r²SCAN+rVV10 run on Na4OAt2 (No. 139) finished: theoretical band gap E_g = 2.35 eV
HSE06 hybrid DFT run on barium calcium silicide (BaCa2Si2) (No. 11) finished: theoretical band gap E_g = 0.00 eV
HSE06 hybrid DFT run on barium cobalt chloride (Ba2CoCl6) (No. 14) finished: theoretical band gap E_g = 4.28 eV
r²SCAN+rVV10 run on Cs2NaAuBr6 (I4/mmm) finished: theoretical band gap E_g = 0.77 eV